Calculated properties

| Compound | Case | Functional | Remark | Result |
|---|---|---|---|---|
| clean a-InGaZnO4 slab | C atom (bonded to 2 H, C and Ga; one of 2 alike) of intact adsorbed GaEt3, adsorbate coverage of 0.86 per nm² | HSE06 ΔSCF on r²SCAN+rVV10 geometries | its lab check passed, but had no case like this; one small patch, and a learned potential made the glass; partly dissociated, with a bond stretched by over 18%; at best metastable, as a reacted form is lower | C 1s BE (vs. E_vac of the adsorbate-free surface, one-point calibration to experiment) 289.64 eV |
| adsorbate-free Mo(110) | C atom (in CH3; bonded to 3 H, and to 3 Mo of the surface) of the adsorbed product of the step AlMe3 → AlMe2* + Me*, adsorbate coverage of 0.89 per nm² | RPBE ΔSCF on r²SCAN+rVV10 geometries | its lab check passed, but had no case like this; the product may have lower forms | BE(C 1s) relative to the Fermi edge with single-line experimental calibration 284.30 eV |
| clean (100) surface of silicon with p(2×2) ordering of buckled dimers | C atom (bonded to O and 2 C, and to Si of the surface) of intact adsorbed acetylacetone (enol), adsorbate coverage of 0.85 per nm² | r²SCAN ΔSCF on r²SCAN+rVV10 geometries | at best metastable, as a reacted form is lower | C 1s BE (vs. E_vac of the adsorbate-free surface, one-point calibration to experiment) 290.64 eV |
| Si3N4 (amorphous, 4.3 NH2 + 4.3 NH per nm²) | C atom (in a molecule with no bond to the surface; bonded to H and 2 O) of intact adsorbed HCOOH, adsorbate coverage of 0.86 per nm² | PBEsol ΔSCF on r²SCAN+rVV10 geometries | its lab check passed, but had no case like this; one small patch, and a learned potential made the glass; the surface is metastable, as it has a lower form; less sure, as electrons probably drifted into a level that the hole pulls down | C 1s BE (vs. E_vac of the adsorbate-free surface, one-point calibration to experiment) 292.72 eV |
| O-precovered Ru(0001) (0.25 ML, hcp sites, 2×2) | C atom (in CH3; bonded to 3 H, and to Ru of the surface; one of 2 alike) of reacted InMe3 (split into CH3In (on Ru) and 2 × CH3 (on Ru)), adsorbate coverage of 0.99 per nm² | r²SCAN ΔSCF on r²SCAN+rVV10 geometries | its lab check passed, but had no case like this; other products may be lower | BE(C 1s) relative to the Fermi edge with single-line experimental calibration 282.56 eV |
| Ir(111)-(2×2) with 0.25 ML of O in fcc sites | C atom (in C5MoO5; bonded to O, and to 3 Ir of the surface) of reacted Mo(CO)6 (split into C5MoO5 (on Ir and O) and CO (on Ir)), adsorbate coverage of 0.98 per nm² | RPBE ΔSCF on r²SCAN+rVV10 geometries | its lab check passed, but had no case like this; other products may be lower | BE(C 1s) relative to the Fermi edge with single-line experimental calibration 285.53 eV |
| surface-hydroxylated m-HfO2(-111) (2.3 OH_t and 2.3 OH_br per nm²) | C atom (bonded to 2 H, C and P) of intact adsorbed BuPO3H2, adsorbate coverage of 0.76 per nm² | HSE06 ΔSCF on r²SCAN+rVV10 geometries | its lab check passed, but had no case like this; at best metastable, as a reacted form is lower | C 1s BE (vs. E_vac of the adsorbate-free surface, one-point calibration to experiment) 290.28 eV |
| clean (110)-oriented RuAl surface | C atom (bonded to 3 H and Pt) of intact adsorbed Pt(MeCp)Me3, adsorbate coverage of 1.00 per nm² | PBEsol ΔSCF on r²SCAN+rVV10 geometries | its lab check passed, but had no case like this; partly dissociated, with a bond stretched by over 18%; at best metastable, as a reacted form is lower | BE(C 1s) relative to the Fermi edge with single-line experimental calibration 283.58 eV |
| α-cristobalite SiO2(101) with 4.9 single silanols per nm² | C atom (in C2H7O3Si; bonded to 3 H and O; one of 2 alike) of the adsorbed product of the step O-Si(nPr)(OMe)2* + H2O → O-Si(OH)(OMe)2* + C3H8 (earlier: Si(nPr)(OMe)3 binds at O-H and loses OMe as MeOH), coverage 0.61 per nm² | r²SCAN ΔSCF on r²SCAN+rVV10 geometries | its lab check passed, but had no case like this; the product may have lower forms | C 1s BE (vs. E_vac of the adsorbate-free surface, one-point calibration to experiment) 292.12 eV |
| bare (0001) surface of α-Al2O3 | C atom (bonded to 3 H and C; one of 2 alike) of intact adsorbed ZnEt2, adsorbate coverage of 0.73 per nm² | r²SCAN ΔSCF on r²SCAN+rVV10 geometries | its lab check passed, but had no case like this; at best metastable, as a reacted form is lower | C 1s BE (vs. E_vac of the adsorbate-free surface, one-point calibration to experiment) 290.17 eV |
| clean (110)-oriented InP surface | C atom (bonded to 3 H and C) of intact adsorbed acetic acid, adsorbate coverage of 0.68 per nm² | PBEsol ΔSCF on r²SCAN+rVV10 geometries | its lab check passed, but had no case like this | C 1s BE (vs. E_vac of the adsorbate-free surface, one-point calibration to experiment) 290.68 eV |
| bare Ta(110) | C atom (in C8H10O2Ru; bonded to O and Ru, and to 3 Ta of the surface; one of 2 alike) of the adsorbed product of the step Ru(dmbd)(CO)3 → Ru(dmbd)(CO)2* + CO* (dmbd = 2,3-dimethylbutadiene), coverage 0.81 per nm² | RPBE ΔSCF on r²SCAN+rVV10 geometries | its lab check passed, but had no case like this; the product may have lower forms | BE(C 1s) relative to the Fermi edge with single-line experimental calibration 284.42 eV |